Formula, Space group, System, Method, Remark, Result
gaseous TiF(NH3)⁺, -, "triplet, cation of: amminefluorotitanium", B2GP-PLYP-D3(BJ)//ωB97X-D3(BJ), "the singlet is spin-contaminated, so the true gap is probably about twice this", electronic energy of the singlet relative to the triplet 0.31 eV
(20-25) twin interface in TaN (WC type), -, -, r2SCAN meta-GGA, not checked against measurements, work of separation 4.80 J/m²
aqueous-phase attack of H2O on the oxide of SiGe (modeled by the GeF3-OSiH3 cluster) with rupture of the Ge–O bond, -, "3 additional explicit water molecules, pure water, associative mechanism", r2SCAN-D4/SMD//B3LYP-D4, "this method missed its lab check; no saddle was found, so a constrained structure stands in for it", "Gibbs energy of the first transition state relative to the separated reactants (Ge-O forms, 25 °C) 22.7 kJ/mol"
dissociation of adsorbed Al(CH3)3Cl into adsorbed Al(CH3)3 and Cl on W(110), -, -, harmonic transition-state theory on rev-vdW-DF2, "this method missed its lab check on barriers; the barrier may be far too high, as the path may not begin at the reactant's lowest pose; further bonds break past the saddle", "log10 of the backward rate constant in s⁻¹ (300 °C, per site at unit coverages) 2.6"
reaction BC* → B* + C* on Si-terminated PtSi(011) (axes b < a < c), -, -, harmonic transition-state theory on RPBE//rev-vdW-DF2, the surface itself rearranges; a much lower path may exist, "log10 of the forward rate constant in s⁻¹ (200 °C) -9.5; log10 of the forward rate constant in s⁻¹ (300 °C) -5.5; log10 of the forward rate constant in s⁻¹ (400 °C) -2.7; log10 of the backward rate constant in s⁻¹ (300 °C, per site at unit coverages) 4.8"
wurtzite-phase AlN (0001) layer between two grounded Ru (0001) contacts, -, "6 cation planes thick, hcp Ru strained to fit the film, abrupt single-domain model", LDA on r2SCAN+rVV10 geometries, the same calculation in HSE06 missed its lab check; the film is so thin that its interfaces distort its middle; sensitive to the k-mesh, electron barrier (interface that the polarization points away from) 2.64 eV; electron barrier (interface that the polarization points toward) 2.80 eV; hole barrier (interface that the polarization points away from) 1.69 eV; hole barrier (interface that the polarization points toward) 1.52 eV
gas-phase reaction Zn(C2H5)(acac) → Zn(C2H5)(CH3) + CH3C(O)CHCO, -, acac: acetylacetonate, PBE0-D3(BJ), "a bond opens before this saddle, over an unknown barrier", magnitude of the transition state's imaginary frequency 216 cm-1; C-C distance in the transition state (breaking bond) 2.338 Å; Zn-O distance in the transition state (breaking bond) 2.102 Å; Zn-C distance in the transition state (forming bond) 2.019 Å
the gas-phase ion-pair formation e⁻ + iPr-fmd → CH3CHNCHNCH(CH3)2⁺ + CH3⁻ + e⁻, -, "parent molecule: the neutral radical of the N,N'-diisopropylformamidinato ligand", PBE0-D3(BJ)//ωB97X-D3(BJ), not checked against measurements, thermochemical threshold energy at 0 K 9.47 eV
ZrHfO4, Pc, "(C_O + Mg_Hf) complex, polar orthorhombic phase, Hf and Zr in alternate (001) planes, charge +2, on the O site with 2 Hf at 2.04 to 2.13 Å and 1 Zr at 2.17 Å, atom: Mg with 6 O at 1.91 to 2.28 Å and 1 C at 2.34 Å, part of the defect", HSE06 ΔSCF on r2SCAN geometries, "such values missed their lab check, which had only other elements; the frozen core may make Mg's shifts 10 to 20% too large", core-level Mg 2p binding-energy shift (relative to Mg on Hf's site at charge -2) 0.48 eV
Ag in place of one Si atom 3.0 Å below the Si-terminated NiSi2(111) surface, -, -, r2SCAN+rVV10 on rescaled rev-vdW-DF2 geometries, the same calculation in rev-vdW-DF2 missed its lab check on pure metals, "substitution energy (Ag taken from solid Ag, Si returned to solid Si) 0.74 eV; segregation energy (from the like site 4.6 Å deep, negative if this site is favored) 0.04 eV"
underdense amorphous InGaZnO4 of density 5.53 g/cm³, -, "O atom (bonded to 2 In, 1 Ga and 1 Zn; 3.56 Å from the defect) at interstitial H (charge +1; as a hydroxyl; nearest metals Ga at 2.4 Å, Ga at 2.5 Å, In at 2.7 Å, Ga at 2.8 Å and In at 3.5 Å)", r2SCAN meta-GGA, such values missed their lab check; a learned potential made the glass, quadrupole coupling C_Q of ¹⁷O -2.21 MHz; field-gradient asymmetry η 0.55
gas-phase reaction MoCpH(CO)3 → MoCpH(CO)2 + CO, -, -, a collision-limit estimate on r2SCAN-D4//PBE0-D3(BJ), not checked against measurements; a ground state's spin is unsure, log10 of an upper bound on the high-pressure rate constant in s⁻¹ (200 °C) -8.2; log10 of an upper bound on the high-pressure rate constant in s⁻¹ (300 °C) -3.7; log10 of an upper bound on the high-pressure rate constant in s⁻¹ (400 °C) -0.5